Calculated properties

## reactant complex of the gas-phase oxidative addition MoHCp(CO)2 + SiH2Cl2 → MoH(SiH2Cl)CpCl(CO)2, S = 0
PBE0-D3(BJ)//ωB97X-D3(BJ) results
remark: not checked against measurements
enthalpy change from the free reactants at 298 K: -177.3 kJ/mol

## bond cleavage in N2H4* to yield NH2NH* and H* on Ir(111) with an acetylacetonate adlayer of 3.1 ligands nm⁻², 1.61 nm² cell, acac: acetylacetonate
rev-vdW-DF2 results
remark: this method missed its lab check on clean surfaces' barriers; the layer has a lower arrangement that the search missed; the barrier may be too high, as the path starts above the reactants' lowest state; the search may have missed a lower arrangement of the layer; the clean surface's cell may differ in width
change in transition-state energy from the clean surface, with both energies relative to the gas: 0.37 eV

## amorphous In-Ga oxide (In:Ga = 1:5), Ga atom (neighbours O at 1.89, 1.92, 1.97, 1.99 and 2.25 Å; nearest metal Ga at 2.76 Å; 1.4 Å from the defect) at an O vacancy with one H 3.3 Å away (charge 0; as H on metal; the missing O was bonded to 3 Ga; the metals nearest to the vacant site are Ga at 1.4 Å, Ga at 1.8 Å, Ga at 2.2 Å, Ga at 3.2 Å and Ga at 3.6 Å)
r²SCAN results
remark: not checked against measurements; a learned potential made the glass; this method's Ga and In couplings were 30 to 70% too small in two measured radicals; the isotropic part lacks core polarization; this form is never the stable one in HSE06
isotropic hyperfine parameter for ⁶⁹Ga: 415 MHz
smallest-magnitude ⁶⁹Ga A-tensor principal value: 383 MHz
intermediate-magnitude principal value of the ⁶⁹Ga hyperfine tensor: 387 MHz
largest-magnitude principal component of the gallium-69 hyperfine interaction: 475 MHz

## HfSiO4 (I41/amd), Ti on Hf's site next to a vacancy of O, in its lowest form at each charge
HSE results
remark: the supercell may bias an open shell's anisotropy; not checked against measurements
lowest eigenvalue of the elastic dipole tensor in charge state +1, with the Fermi level at the VBM (positive for lattice expansion): -9.0 eV
middle principal elastic dipole moment at charge +1, Fermi level at VBM (sign convention: positive expands the crystal): 0.7 eV
highest principal component of the elastic dipole tensor, P_max (charge state +1, Fermi level at the valence band maximum, positive for expansion of the host): 8.6 eV

## substrate-free Hf0.5Zr0.5O2 film 8 cation layers thick, cut parallel to the (100) plane of the tetragonal P42/nmc crystal, indices on the 3.6×3.6×5.2 Å cell, Hf/Zr in alternate planes, per face and 37 Å² cell 1 × (3 O swapped for 2 N)
r2SCAN+rVV10 results
remark: not checked against measurements
total energy of the corresponding bulk phase relative to the bulk m-phase (P21/c): 94.5 meV per cation

## H-covered Ru(0001) (θ = 1 ML, fcc sites), I atom (in a molecule with no bond to the surface; bonded to Hf; one of 4 alike) of intact adsorbed HfI4, at a coverage of 0.99/nm²
RPBE ΔSCF on r2SCAN+rVV10 geometries results
remark: its lab check passed, but had no case like this; a charge-transfer final state, so the main line may lie higher
I 3d5/2 binding energy (referenced to the Fermi level, calibrated to one measured line): 620.12 eV

## non-crystalline In–Ga–Zn oxide with [In]:[Ga]:[Zn] = 4:2:3, O atom (bonded to 2 In, 1 Ga and 1 Zn; 3.25 Å from the defect) at an O vacancy with one H 3.7 Å away (charge -1; as H on metal; the missing O was bonded to 1 In, 1 Ga and 2 Zn; the metals nearest to the vacant site are Zn at 1.6 Å, In at 2.0 Å, In at 2.2 Å, Zn at 2.3 Å and Ga at 3.0 Å)
LAK on r2SCAN geometries results
remark: such values missed their lab check; a learned potential made the glass; it may ionize in a larger cell; metals trap two of the electrons, and in HSE06 such forms are almost never as stable as charge +1
¹⁷O quadrupole coupling C_Q (eQV_zz/h): -2.65 MHz

## Ge dangling bond with two Ge and one Si back-bond near the SiO2/Si0.25Ge0.75(001) interface, the Si0.25Ge0.75 relaxed, 0.5 Å into the Si0.25Ge0.75 from interface 2, total charge 0, reaction: Ge-H + H2O → Ge-OH + H2
HSE results
remark: one path at one site in one model; not checked against measurements
activation energy of the forward reaction: 1.99 eV

## gaseous FeCpEt(CO)2, name: dicarbonyl(cyclopentadienyl)(ethyl)iron
G0W0@ωB97X-D3(BJ)//ωB97X-D3(BJ) results
remark: not checked against measurements
vertical ionization energy from occupied level 1 (counted from the HOMO, degenerate levels as one): 7.8 eV
vertical ionization energy from occupied level 2 (counted from the HOMO, degenerate levels as one): 8.3 eV
vertical ionization energy from occupied level 3 (counted from the HOMO, degenerate levels as one): 8.4 eV
vertical ionization energy from occupied level 4 (counted from the HOMO, degenerate levels as one): 8.8 eV
vertical ionization energy from occupied level 5 (counted from the HOMO, degenerate levels as one): 9.7 eV
vertical ionization energy from occupied level 6 (counted from the HOMO, degenerate levels as one): 9.7 eV

## cuprite Cu2O, vacancy-Zn pair (V_O–Zn_Cu), global-minimum configuration found for each charge state
DD-r2SCAN results
remark: not checked against measurements
one third of the trace of the isotropic elastic dipole tensor, Tr(P)/3, in the +1 charge state with the Fermi energy at the valence-band edge (positive if the defect expands the lattice): -13.3 eV

## Cu (Fm-3m), solute element Zn at the (100)-oriented free surface, Zn line density of one atom per 7.6 Å of ledge, unreconstructed vicinal (9 -1 1) face with ledges along [011] and terraces 11.4 Å across
RPBE on rescaled PBEsol geometries results
remark: the same calculation in r2SCAN+rVV10 missed its lab check; the binding is too near zero to tell its sign
energy gain on moving from the preferred terrace site to the preferred step site (positive if more stable at the step): 0.01 eV
change in step line energy upon Zn segregation from the terrace to the step edge: -1 meV/Å
log₁₀ of the step/terrace Boltzmann population ratio per site at 25 °C (lowest-energy site of each, dilute limit): 0.2
log₁₀ of the step/terrace Boltzmann population ratio per site at 200 °C (lowest-energy site of each, dilute limit): 0.1
log₁₀ of the step/terrace Boltzmann population ratio per site at 400 °C (lowest-energy site of each, dilute limit): 0.1

## Ga vacancy near the GaN(0001)/Al2SiO5 interface, 1.5 Å into GaN from interface 2, N-face GaN (000-1) / Al2SiO5, 4-fold N coordination
HSE results
remark: one site in one model; the defect moves or rebonds away from this site; this method missed its lab check
defect transition level (+2/+1) above EV of GaN: 1.84 eV
(+2/+1) charge transition level below the CBM of GaN: 1.37 eV
Et − Ev (+2/+1), a-Al2SiO5: 2.79 eV
CTL (+2/+1) depth below the a-Al2SiO5 CBM: 2.92 eV
defect transition level (+1/-1) above EV of GaN: 1.87 eV
(+1/-1) charge transition level below the CBM of GaN: 1.35 eV